Compound, System, Method, Remark, Result
clean W(110) surface, "MoCl5 adsorbed on a full inhibitor layer of FC6H4NH2 (bound by FC6H4NH2 → C6H5NF* + ½ H2; 2.7 per nm²), less one molecule per cell,, 1.48 nm² periodic slab model", transition-state theory on r²SCAN+rVV10, not checked against measurements; with estimated vibrations, "Arrhenius E_des for intact molecular desorption at 400 °C 5.14 eV; log10 A (s⁻¹), molecular desorption, 400 °C 18.7; log10(k_des/s⁻¹) for molecular desorption at 250 °C -30.9; log10(k_des/s⁻¹) for molecular desorption at 400 °C -19.8; log10(k_des/s⁻¹) for molecular desorption at 550 °C -12.8"
"model native oxide of Mo: a-MoO3, 4.1 OH nm⁻²", "tetrakis(dimethylamido)hafnium adsorbed on a full inhibitor layer of pyridine (bound by pyridine → C5H4N* + H*; 2.0 per nm²), 1.46 nm² periodic slab model", transition-state theory on rev-vdW-DF2//r²SCAN+rVV10, not checked against measurements; one patch of a glass that a learned potential made; with estimated vibrations, Arrhenius E_des for intact molecular desorption at 250 °C 0.81 eV; log10(k_des/s⁻¹) for molecular desorption at 150 °C 9.5; log10(k_des/s⁻¹) for molecular desorption at 250 °C 11.3; log10(k_des/s⁻¹) for molecular desorption at 350 °C 12.6
pristine (100) surface of TiN, "bis(ethylcyclopentadienyl)ruthenium adsorbed on a full inhibitor layer of diethyl disulfide (bound by Et2S2 → 2 C2H5S*; 2.8 per nm²), 1.78 nm² periodic slab model", transition-state theory on optB88-vdW//r²SCAN+rVV10, not checked against measurements; its electronic state is in doubt; with estimated vibrations, Arrhenius E_des for intact molecular desorption at 250 °C 0.72 eV; log10(k_des/s⁻¹) for molecular desorption at 150 °C 9.7; log10(k_des/s⁻¹) for molecular desorption at 250 °C 11.3; log10(k_des/s⁻¹) for molecular desorption at 350 °C 12.4
clean Pt(111) surface, "HfCl4 adsorbed on a full inhibitor layer of butylphosphonic acid (bound by BuPO3H2 → PC4H10O3* + ½ H2; 4.8 per nm²), 1.67 nm² periodic slab model", transition-state theory on r²SCAN+rVV10, not checked against measurements; with estimated vibrations, "Arrhenius E_des for intact molecular desorption at 250 °C 0.91 eV; log10 A (s⁻¹), molecular desorption, 250 °C 17.2; log10(k_des/s⁻¹) for molecular desorption at 150 °C 6.3; log10(k_des/s⁻¹) for molecular desorption at 250 °C 8.4; log10(k_des/s⁻¹) for molecular desorption at 350 °C 9.8"